{"formula": "amorphous InGaO_x (In/Ga = 1/1)", "case": "O atom (neighbours In at 2.14 Å (which has 6 O), In at 2.17 Å (6 O), In at 2.21 Å (5 O), In at 2.22 Å (5 O); 3.46 Å from the defect) at an O vacancy holding one H (charge +1; as H on metal; the missing O was bonded to 4 In; nearest metals In at 2.2 Å, In at 2.3 Å, In at 2.4 Å, In at 2.5 Å and In at 3.7 Å)", "xc": "r2SCAN", "remark": "such values missed their lab check; a learned potential made the glass", "quadrupole coupling C_Q of ¹⁷O [MHz]": -1.57, "field-gradient asymmetry η": 0.54}